DFT results

## Al2NP (R3m), +1.6% uniaxial strain along [1-100], other dimensions held
DFT-r2SCAN results
calculated VBM–CBM gap: 0.00 eV

## AlN₂Y (P3m1, trigonal)
DFT-HSE06 results
calculated VBM–CBM gap: 2.92 eV

## BiCl₁₂Cs₄Ta (P3̄m1, trigonal)
DFT-PBE results
calculated VBM–CBM gap: 1.40 eV

## O₂PbSeZr (P4/mmm, tetragonal), under an applied pressure of 7.5 GPa
DFT-PBEsol results
calculated VBM–CBM gap: 0.79 eV

## S₂W, sheet, in-plane strain: +1%, biaxial
DFT-PBEsol results
calculated VBM–CBM gap: 0.00 eV

## MoPtSe₂Te₂, sheet
DFT-r2SCAN results
calculated VBM–CBM gap: 0.00 eV

## C₄CrHfNb₂ (R3m, rhombohedral)
LAK results
calculated VBM–CBM gap: 0.00 eV

## C₂O₃Zr₅ (R3̄m, rhombohedral)
DFT (LDA) results
calculated VBM–CBM gap: 0.00 eV